DFT results

We ran r2SCAN+rVV10 on the OsSbSe(001) surface (P2_1/c, No. 14) and found that its surface energy is 1.50 J/m².
When the LiPF6·3H2O(30-31) surface (P6_3mc, No. 186) is calculated with r2SCAN+rVV10, the surface energy is 0.27 J/m².
When the La2GeTe4(112) surface (I-42d, No. 122) is calculated with r2SCAN+rVV10, the surface energy is 0.38 J/m².
When the (001) surface of CaMg3Zn (P21/m) is calculated with r²SCAN, the surface energy is 0.71 J/m².